Simulation summary

* Pd3Cr (Fmmm), neutral oxygen in an interstitial position, calculated in a cell of 32 atoms: optPBE-vdW DOS near EF (about ±0.4 eV) 1.143 states/eV per atom, total spin magnetic moment of the cell 0.060 Bohr magnetons, maximum site-projected spin moment 2.968 Bohr magnetons
* ScGeSb3Te7 (P3m1), bromine substitutional on tellurium (site 6 of 7), 1 out of 28: r²SCAN+rVV10 theoretical largest energy gap near the Fermi level 0.315 eV, theoretical HOMO-LUMO energy gap ΔEHL 0.000 eV
* Co2NbTi3 (P4/mmm): MACE-MPA-0 (machine-learned potential) bulk modulus B0 156 GPa
* TaZr2HfSe8 (C2/m), antimony substitutional on selenium (site 4 of 4), 1 out of 16: rVV10 DOS near EF (about ±0.4 eV) 0.402 states/eV per atom
* Mo7W5(1 0 0) (C2/m), 20.0 Å thick layer: MACE-MPA-0 (machine-learned potential) γ_surf 3.00 J/m2
* Ni2Co2Fe (I4mm), ruthenium substitutional on cobalt (next to 8 Co and 4 Fe), 1 out of 18: DFT-r2SCAN DOS near EF (about ±0.4 eV) 0.861 states/eV per atom, degree of spin polarisation around EF -64.86 %, total spin magnetic moment of the cell 69.78 Bohr magnetons, maximum site-projected spin moment 2.949 Bohr magnetons
* CoRu2Sc3, (110)-oriented slab, t_film ≈ 9 Å, surface ∥ parent {110}_cubic: BEEF-vdW vacuum work function 4.13 eV
* Ag2YSi2 (I4/mmm), calcium substitutional on yttrium, 1 out of 5: DFT-PBEsol energy of substitution 0.61 eV
* Bi4Y5S(1 1 0) (I4/m), 20.4 Å thick layer: r²SCAN+SOC (remark: doubtful: it includes the strain energy of another functional's geometry) γ_surf 0.82 J/m2
* Ga3Pd2Ca3Ge (P-62m): DFT-r2SCAN atomic volume 20.4 Å^3/atom
* SnRhLu (P31m), neutral lutetium-site vacancy, 27 atoms per supercell, pure elements as reference: DFT-r2SCAN E_form 3.64 eV
* W2S3Te (Cm): r²SCAN-L hole conductivity effective mass (directional harmonic mean) 0.885 m₀
* CuSe2Cl (P21/c), 2D sheet, 3 ML: DFT (LDA) effective mass of electrons 1.11 m₀
* PdPt2Si4 (R-3m): HISS theoretical band-gap energy 0.00 eV
* VNi2Ga (I4/mmm), (100) surface, 3.9 Å film: DFT (LDA) vacuum work function 4.96 eV
* CoCu2Al3 (P3m1): AM05 DOS near EF (about ±0.4 eV) 0.503 states/eV per atom, degree of spin polarisation around EF -15.14 %, maximum site-projected spin moment 0.616 Bohr magnetons